Tl2Ge2O7 (P2_1/c, no. 14) by DFT (r2SCAN) → electron effective mass in the lightest direction 0.20 m_e, largest principal value of the conduction-band effective mass tensor 0.22 m_e, energy separation to the next conduction band at the CBM 2.45 eV, smallest splitting between the lowest and next conduction bands near the conduction band minimum 2.18 eV, splitting between the spin-up and spin-down conduction band minima 0.00 eV, smallest principal effective mass of holes 1.57 m_e